DFT results

Calculations on Te_O in α-Al2O3 (spin state with total moment 0 μB for defect charge +2 and 1 μB for defect charge +1) with DD-r²SCAN (remark: such values missed their lab check) yield a classical (Franck-Condon) emission energy for radiative electron capture at charge +2 of 3.69 eV, a vertical electron photoionization energy of the defect in charge state +1 of 7.50 eV, a vertical emission energy for radiative hole capture at charge state +1 of 2.64 eV and an optical ionization energy (vertical) for hole detrapping from charge +2 of 6.46 eV.

With r²SCAN, we obtain for N on O's site next to a vacancy of O in monoclinic HfO2 (P21/c) (on the O site with 4 Hf neighbours at a mean 2.20 Å and the O site with 4 Hf neighbours at a mean 2.20 Å, net spin 1 μB at charge 0 and 0 μB at charge -1, in a metastable form at charge 0) (remark: such energies were too low in their lab check) a classical (Franck-Condon) emission energy for radiative electron capture at charge 0 of 0.46 eV and a vertical electron photoionization energy of the defect in charge state -1 of 2.25 eV.

With HSE06, we obtain for Os on In's site in bixbyite In2O3 (Ia-3) (on the In site with 6 O neighbours at a mean 2.19 Å, net spin 2 μB at charge +3 and 3 μB at charge +2, in a metastable form at charge +2) (remark: such energies were too low in their lab check) a classical (Franck-Condon) emission energy for radiative electron capture at charge +3 of 0.50 eV and a vertical electron photoionization energy of the defect in charge state +2 of 2.58 eV.

Calculations on As_O in monoclinic ZrO2 (3-fold Zr-coordinated O site, mean distance 2.09 Å, total magnetic moment 0 μB for q = +1 and 1 μB for q = 0, metastable configuration for q = +1) with HSE06 (remark: it has rearranged away from the named sites; one charge is never the lowest (negative U); the host also self-traps holes; such energies were too low in their lab check) yield a vertical emission energy for radiative hole capture at charge state 0 of 2.00 eV and an optical ionization energy (vertical) for hole detrapping from charge +1 of 5.19 eV.

With HSE06, we obtain for Sr_Hf in HfZrO4 (Pc) (spin state with total moment 1 μB for defect charge +1 and 0 μB for defect charge 0) (remark: the same atoms are lower as another defect; such energies were too low in their lab check) a classical (Franck-Condon) emission energy for radiative electron capture at charge +1 of 3.43 eV.

With r²SCAN, we obtain for N_i in 3C-SiC (F-43m) (spin state with total moment 1 μB for defect charge +2 and 0 μB for defect charge +1) (remark: the spin is unsure; a lower electronic state was found; such energies were too low in their lab check) a classical (Franck-Condon) emission energy for radiative electron capture at charge +2 of 1.14 eV and an optical ionization energy (vertical) for hole detrapping from charge +2 of 0.59 eV.